interstitial O₂ molecule in a-GaZnO with Ga:Zn = 2:1 by HSE06 (relaxed in HSE06) (remark: a learned potential made the glass; not checked against measurements, and a related check on crystals missed) => standard deviation over sites beside voids of the effective correlation energy U 0.45 eV